Calculated properties

r²SCAN gives Y substituting for La in a sheet of LaFI2 (1 in 9) an electron affinity (EA) of 3.68 eV.
HISS predicts that a 2D sheet of monoclinic S7SeSn3Zr (Pm) (2L) has an electron affinity (EA) of 5.68 eV.
HSEsol predicts that the (100) monoclinic ordered InP0.5Sb0.5 surface (C2) (slab thickness = 10.9 Å) (remark: doubtful: the k-mesh, or the interpolation on it, may be too coarse) has an electron affinity (EA) of 3.87 eV.
HSE gives the (11-20) rhombohedral Mg2Pb3S4Se surface (R-3m) (slab thickness = 8.0 Å) (remark: doubtful: the cells may differ in a second way, such as a distortion that only some of them made, so their differences needn't come from the stated change) an electron affinity (EA) of 3.03 eV.
GGA-PBEsol gives the (110) fergusonite LaNbO4 surface (C2/c) (slab thickness = 14.6 Å) an electron affinity (EA) of 1.40 eV.
HSE predicts that the (010) surface plane of orthorhombic barium magnesium germanide (Ba3MgGe2) (Ibam) (slab thickness = 23.0 Å) has an electron affinity (EA) of 1.65 eV.
HSE predicts that the (010) surface of HgTl2SnI4 (C2/m) (7.0 Å film) has an electron affinity (EA) of 3.47 eV.
HSE gives the (010) surface plane of monoclinic yttrium niobium oxide (YNbO4) (P2/c) (slab thickness = 5.4 Å) an electron affinity (EA) of 2.52 eV.
GGA-PBEsol predicts that selenium incorporated on the sulfur sublattice (SeS) (site 2 of 3) in a sheet of ordered WS1.5Te0.5 (4.17% Se doping) (remark: doubtful) has an electron affinity (EA) of 4.24 eV.
LDA gives the (11-20) rhombohedral InSSbSn surface (R3m) (slab thickness = 7.1 Å) an electron affinity (EA) of 4.20 eV.
r²SCAN predicts that a neutral N-on-C antisite in a sheet of CoC4N2H4Cl2 (26-atom cell) (remark: doubtful) has an electron affinity (EA) of 4.01 eV.
r²SCAN predicts that a (010) surface slab of silver indium titanium sulfide (AgInTiS3) (~8 Å thick, indexed on the ordered crystal's axes, outermost In replaced by Li) has an electron affinity (EA) of 4.29 eV.
r2SCAN+D3(BJ) predicts that a 2D sheet of monoclinic I2S2Zr (C2/m) (2L) has an electron affinity (EA) of 4.59 eV.
GGA-PBEsol gives the (010) monoclinic Cu2GeHgSSe3 surface (Cm) (slab thickness = 12.1 Å) an electron affinity (EA) of 4.93 eV.
SCAN gives a 2D sheet of S4Se2Sn3 an electron affinity (EA) of 5.21 eV.
r2SCAN+rVV10 predicts that the (100) orthorhombic CdMgSSe surface (Pmn21) (slab thickness = 8.3 Å) has an electron affinity (EA) of 3.67 eV.
GGA-PBEsol predicts that the (010) monoclinic Ba2O4Si surface (P21/m) (slab thickness = 14.2 Å) has an electron affinity (EA) of 1.67 eV.
HSE06+D3 gives a sheet of LaH2I (P-3m1) (1 layer) an electron affinity (EA) of 3.43 eV.
LDA predicts that the (010) surface plane of monoclinic bismuth indium selenide (BiIn3Se6) (P21/m) (slab thickness = 8.3 Å) has an electron affinity (EA) of 4.44 eV.
HSE predicts that the (100) orthorhombic Ge3SeSn2Te4 surface (Imm2) (slab thickness = 8.4 Å) (remark: doubtful) has an electron affinity (EA) of 3.89 eV.
rVV10 predicts that a sheet of Hf3S4Se2 (P31m) (2 layers) has an electron affinity (EA) of 5.17 eV.
r²SCAN predicts that the (001) monoclinic AuCsSe2Te surface (C2/c) (slab thickness = 7.3 Å) has an electron affinity (EA) of 3.18 eV.
SCAN gives a 2D sheet of trigonal lithium palladium iodide (Li2PdI6) (P-31m) (1L nanosheet) an electron affinity (EA) of 5.32 eV.
vdW-DF2 predicts that the (010) monoclinic AgBrH3N surface (P21/m) (slab thickness = 14.8 Å) has an electron affinity (EA) of 3.36 eV.
GGA-PBEsol gives the (010) surface plane of monoclinic titanium mercury bromide (Ti2HgBr4) (C2/m) (slab thickness = 6.9 Å) an electron affinity (EA) of 3.99 eV.
r²SCAN gives a sheet of Nb3TeCl7 (remark: doubtful) an electron affinity (EA) of 4.71 eV.
HSE gives the (11-20) surface plane of rhombohedral calcium antimonide (CaSb) (R3m) (slab thickness = 4.8 Å) an electron affinity (EA) of 3.11 eV.
r²SCAN gives a (11-20) surface slab of potassium copper telluride (KCuTe) (~11 Å thick, indexed on the ordered crystal's axes, outermost K replaced by Na) an electron affinity (EA) of 2.95 eV.
GGA-PBEsol gives the (010) monoclinic Al5As4N surface (Cm) (slab thickness = 7.7 Å) an electron affinity (EA) of 4.14 eV.
GGA-PBEsol predicts that the (11-20) hexagonal BrCaHS surface (P63mc) (slab thickness = 8.7 Å) has an electron affinity (EA) of 2.28 eV.
GGA-PBEsol gives the (110) surface plane of orthorhombic aluminum vanadium oxide (AlVO4) (Cmcm) (slab thickness = 4.5 Å) an electron affinity (EA) of 6.24 eV.
GGA-PBEsol gives the (100) surface of CdHg2S3 (I-4m2) (4.1 Å film) an electron affinity (EA) of 4.23 eV.